First-principles data

formula, system, method, workfunction [eV]
(1 0 0)-oriented rutile-type IrO2 surface, film thickness 9.0 Å, DFT (PBE), 6.3